PBEsol gives the Zr-Ti-V compound ZrTi2V6 [C2/m] (at 5 GPa) a V/N of 14.2 Å^3/atom.